DFT results

## monoclinic La₂Ni₂Ga (#15)
HSE06 results
remark: doubtful: it includes the strain energy of another functional's geometry
formation energy: -0.49 eV per atom

## Ir3Rh2Cu2 (Imm2)
r2SCAN results
density: 16.11 g/cm³
mean distance to the nearest neighbour: 2.632 Å
lattice constant a: 2.693 Å
lattice constant b: 3.761 Å
lattice constant c: 18.52 Å
mean distance from Rh to its 12 nearest neighbours: 2.669 Å

## Ti2IrNiCu2Al2 (P-4m2)
rev-vdW-DF2 results
density of states within about 0.4 eV of the Fermi level: 0.568 states/eV per atom

## tetragonal MnFeRh₄Al₂ (#123), Va_Al⁰ (site 1 of 2), simulation box of 32 atoms
r2SCAN results
density of states within about 0.4 eV of the Fermi level: 0.478 states/eV per atom
spin polarisation near the Fermi level: 45.34 %
net spin moment of the cell: 34.6 μB
largest spin moment on one atom: 3.746 μB